Simulation summary

At the PBEsol+D3(BJ) level, Zn2PCl (#156) (under biaxial strain of +0.75% in the (0001) plane) shows an E_strain of 1.138 meV per atom and a mean in-plane stress σ∥ (positive = tensile) of 1.153 GPa.

At the HSE06@PBE level, Na2AgI3 (#164) (under biaxial strain of -0.8% in the (0001) plane) shows a calculated band gap of 3.6 eV.

According to MACE-MPA-0 (machine-learned potential), cubic perovskite cesium manganese fluoride (remark: not the ground state) has a K0 of 54 GPa.

According to GGA-PBEsol, L12 trititanium aluminide (#221) has a lowest optical-branch frequency at the BZ center (negative for an imaginary mode) of 216.2 cm^-1.

At the MACE-MPA-0 (machine-learned potential) level, W2TaSnS8 (#187) (remark: doubtful: it includes the strain energy of another functional's geometry) shows a heat of formation of -0.6 eV/atom.

According to DFT-LDA, CoAuCuIn (#216) (under biaxial strain of -1.2% in the (110) plane) (remark: doubtful) has a mean in-plane stress σ∥ (positive = tensile) of -3.624 GPa.

According to DFT-LDA, an atomically thin sheet of germanium monoxide has an electron affinity (EA) of 3.1 eV.

At the GGA-PBEsol level, zirconia (#137) (at p = 8 GPa) (remark: doubtful) shows a harmonic mean of the directional hole effective masses of 1.096 m0.

According to GGA-PBEsol, ordered Sc0.75Ga0.25N (#166) has a heat of formation of -1.6 eV/atom.

According to PW91, corundum-type indium oxide has an average electron effective mass of 0.15 m0. When In2O3 (cubic, Ia-3) is measured, the electron mass is 0.3 m_e.

According to r2SCAN meta-GGA, cubic Laves phase lanthanum dialuminide (#227) has a density of electronic states g(E) within roughly 0.2 eV on either side of the Fermi level of 0.570 states/eV per atom.

According to MACE-MPA-0 (machine-learned potential), WGeC2 (#156) (remark: without LO-TO splitting) has a maximum zone-center phonon frequency (no LO-TO splitting) of 676 cm^-1.

According to r2SCAN meta-GGA, Cs4CaPb3Br12 (#229) has a density ρ of 4.377 g/cm3, a mean nearest-neighbor separation of 3.166 Å, an a of 11.78 Å and a ⟨d⟩ from the Ca site to its 6 NNs of 2.880 Å.

At the DFT-LDA level, InSbSTe2 (#160) (remark: doubtful: the gap is so narrow that the bands may be crossed or inverted) shows a calculated Eg^dir of 0.192 eV.

According to r2SCAN meta-GGA, ordered Co2Hf0.5Zr0.5Si2 (#12) (under biaxial strain of -1% in the (010) plane) has a volume of 13 A^3/atom.

According to r2SCAN meta-GGA, Pt3B (Pnma) (on the lattice of Ni3B) has a mean nearest-neighbor separation of 1.990 Å and a ⟨d⟩ from the Pt site to its 2 NNs of 2.003 Å.